Simulation summary

NaLaNiMoO6 [R3], element: Na, temperature: 1200, vacancies: 4
functional: PET-OMat, by classical dynamics
remark: an upper limit
log₁₀ D*(Na) (value or upper bound, 1200 K, 4% Na vacancies, uMLIP MD): -7.39 cm²/s
log₁₀ Na-ion conductivity (or upper bound) at 1200 K with 4% Na vacancies from MD with a universal interatomic potential: -3.33 S/cm